Calculated properties

Crystal	System	Functional	Remark	Nuclear quadrupole coupling constant C_Q of ¹⁷O [MHz]	Electric-field-gradient (EFG) asymmetry η
a-In–Ga–Zn–O with cation ratio In:Ga:Zn = 4:1:1	O atom (bonded to 4 In; 2.90 Å from the defect) at an O vacancy holding one H (charge -1; as H on metal; the missing O was bonded to 4 In; nearest metals In at 1.6 Å, In at 2.0 Å, In at 2.3 Å, In at 2.7 Å and In at 3.8 Å)	DFT-r2SCAN	such values missed their lab check; a learned potential made the glass; it may ionize in a larger cell; metals trap two of the electrons, and in HSE06 such forms are almost never as stable as charge +1	-2.72	0.13
amorphous In2O3	O atom (bonded to 4 In; 1.73 Å from the defect) at an O vacancy (charge +2; the missing O was bonded to 4 In; nearest metals In at 2.1 Å, In at 2.3 Å, In at 2.6 Å, In at 2.7 Å and In at 3.3 Å)	DFT-r2SCAN	such values missed their lab check; a learned potential made the glass	3.27	0.73